First-principles data

L10 titanium aluminide, J ⟂ [1-10] within the (110) surface plane, single crystal, Fuchs-Sondheimer-type diffuse surfaces with p = 0 by r2SCAN + a Boltzmann size-effect model (remark: not checked against measurements; its bulk resistivity comes from a calculation that missed its lab check) => ρ(295 K) of a square wire, w = h = 5 nm 43.9 μΩ·cm, ρ(295 K) of a square wire, w = h = 10 nm 34.0 μΩ·cm, ρ(295 K) of a square wire, w = h = 20 nm 28.9 μΩ·cm
beta-silicon nitride in P6_3/m, No. 176, hydrogen at an interstitial site (H_i), spin state with total moment 1 μB for defect charge 0 and 0 μB for defect charge -1, metastable form of the defect at charge 0 by DD-r2SCAN (remark: one charge is never the lowest (negative U); such values missed their lab check) => vertical emission energy for radiative electron capture at charge state 0 2.52 eV, vertical photoionization energy for electron emission from charge state -1 6.03 eV, E_em^vert (h⁺ capture, initial q = -1) 0.92 eV, vertical optical transition energy for hole ionization at q = 0 4.44 eV